{"compound": "Ba2NiBi5", "space_group": "I4mm", "method": "r2SCAN+rVV10", "electrons per atom (filled shells, Bi 6p)": 3.6, "band centre from the Fermi level (filled shells, Bi 6p) [eV]": -2.38}